Simulation summary

r2SCAN+rVV10 run on clean (110) surface of tantalum, reaction Ru(EtCp)2 → Ru(EtCp)* + EtCp* (Ru(EtCp)2 = bis(ethylcyclopentadienyl)ruthenium), 1.23 nm² supercell (remark: this method missed its lab check on barriers; a higher saddle may lie on the way; the adsorbed molecule has a nearly broken bond) finished: activation barrier (from the adsorbed state) = 0.82 eV
HSE06-D3(BJ)//r2SCAN+rVV10 run on amorphous HfO2 slab terminated by 6.7 F per nm², reaction HfCl4 → HfCl3* + Cl*, 1.19 nm² supercell (remark: r2SCAN+rVV10 missed its lab check on barriers; a lower path may exist; an unconfirmed saddle; includes a rearrangement of the surface; one patch of a glass that a learned potential made; the saddle may be that of another motion; the slab has a lower form) finished: activation barrier (from the adsorbed state) = 0.56 eV
optB88-vdW//r2SCAN+rVV10 run on amorphous InGaZnO4 with 6.9 OH per nm², reaction O-H* + Hf(OtBu)4 → O-Hf(OtBu)3* + tBuOH (Hf(OtBu)4 = tetrakis(tert-butoxo)hafnium), 2.33 nm² cell (remark: r2SCAN+rVV10 missed its lab check on barriers; includes a rearrangement of the surface; one patch of a glass that a learned potential made; the adsorbed molecule has a nearly broken bond; the slab has a lower form) finished: activation barrier (from the adsorbed state) = 0.18 eV
rev-vdW-DF2//r2SCAN+rVV10 run on clean (0001) surface of ruthenium, reaction C3H8ClSi* → CH2* + C2H6ClSi* at a full inhibitor layer of chlorotrimethylsilane (bound by SiMe3Cl → SiC3H8Cl* + ½ H2; 2.5 per nm²), 1.57 nm² supercell (remark: r2SCAN+rVV10 missed its lab check on layers' densities and losses; some of the layer's molecules broke further as it was packed) finished: activation barrier = 0.01 eV
r2SCAN+rVV10 run on amorphous MoO3 with 4.1 OH per nm² (a model of molybdenum's native oxide), reaction Mo(C6H6)2 → Mo(C6H6)* + C6H6, 1.46 nm² cell (remark: this method missed its lab check on barriers; a higher saddle may lie on the way; a lower path may exist; from a constrained structure, not a true saddle; its electronic state is in doubt; one patch of a glass that a learned potential made; other bonds change too; the path was followed in a higher electronic state) finished: activation barrier (from the adsorbed state) = 1.31 eV
optB88-vdW//r2SCAN+rVV10 run on Cu(100), with half a layer of Cl in fourfold hollows (c(2×2)), reaction Ru(tmm)(CO)3 → C7H5O3Ru* + H* (by C-H scission, on the surface's metal atoms; Ru(tmm)(CO)3 = tricarbonyl(trimethylenemethane)ruthenium), 1.01 nm² cell (remark: r2SCAN+rVV10 missed its lab check on barriers; a higher saddle may lie on the way) finished: activation barrier (from the adsorbed state) = 2.57 eV, transition-state energy (relative to the separated reactants) = 2.01 eV
rev-vdW-DF2//r2SCAN+rVV10 run on α-cristobalite SiO2(101) with 4.9 Cl per nm², reaction RuCp2 → Ru(C5H5)* + C5H5* (opening one of the surface's Si-O bonds; RuCp2 = bis(cyclopentadienyl)ruthenium), 1.63 nm² cell (remark: r2SCAN+rVV10 missed its lab check on barriers; other bonds change too) finished: activation barrier (from the adsorbed state) = 5.83 eV, transition-state energy (relative to the separated reactants) = 5.41 eV
RPBE//r2SCAN+rVV10 run on O-terminated TiN(111) with 1 ML O on the sites of the next N layer and H on 1/3 of the O atoms, reaction Ru(PhEt)(Et-chd) → Ru(PhEt)* + Et-chd (with further changes of bonds; Ru(PhEt)(Et-chd) = (1-ethyl-1,4-cyclohexadiene)(ethylbenzene)ruthenium), 0.93 nm² supercell (remark: r2SCAN+rVV10 missed its lab check on barriers; crowded by its periodic images; from a constrained structure, not a true saddle) finished: activation barrier (from the adsorbed state) = 0.93 eV
optB88-vdW//r2SCAN+rVV10 run on Si0.5Ge0.5(100)-2×1 surface with one chlorine atom bonded to each end of every dimer, reaction SiCl4 → SiCl3* + Cl* (opening one of the surface's Si-Ge bonds), 1.22 nm² supercell (remark: r2SCAN+rVV10 missed its lab check on barriers; one random arrangement of the alloy) finished: activation barrier (from the adsorbed state) = 2.80 eV, transition-state energy (relative to the separated reactants) = 2.41 eV
optB88-vdW//r2SCAN+rVV10 run on Si(100)-(2×1), with one H on each dimer atom, reaction C4H10O3P* + H2O → BuPO3H2 + OH* at a full inhibitor layer of butylphosphonic acid (bound by BuPO3H2 + H* → PC4H10O3* + H2; 5.1 per nm²), 1.18 nm² cell (remark: r2SCAN+rVV10 missed its lab check on layers' densities and losses) finished: activation barrier (from the adsorbed state) = 0.98 eV, transition-state energy (relative to the separated reactants) = 0.56 eV, reaction energy (from the separated reactants to the adsorbed products) = -0.67 eV, reaction energy (from the separated reactants to the separated products) = 0.78 eV, desorption energy of the gaseous product = 1.45 eV
optB88-vdW//r2SCAN+rVV10 run on β-phase Si3N4 (0001) facet with areal densities [Si-H] = 6.0 nm⁻² and [NH] = 6.0 nm⁻², reaction N-H* + HfCp(NMe2)3 → N-Hf(C5H5)(NMe2)2* + HNMe2 (HfCp(NMe2)3 = (cyclopentadienyl)tris(dimethylamido)hafnium), 1.50 nm² supercell (remark: r2SCAN+rVV10 missed its lab check on barriers) finished: activation barrier (from the adsorbed state) = 1.53 eV, transition-state energy (relative to the separated reactants) = 0.61 eV
optB88-vdW//r2SCAN+rVV10 run on hydroxylated h-La2O3(0001) with 10.0 OH nm⁻², reaction Ru(dmbd)(CO)3 → RuC9H10O3* (in which the surface's O-H bond parts; Ru(dmbd)(CO)3 = tricarbonyl(2,3-dimethylbutadiene)ruthenium), 1.20 nm² supercell (remark: r2SCAN+rVV10 missed its lab check on barriers; the slab has a lower form; the surface has many forms, and lower ones may exist) finished: activation barrier (from the adsorbed state) = 0.58 eV, transition-state energy (relative to the separated reactants) = -0.32 eV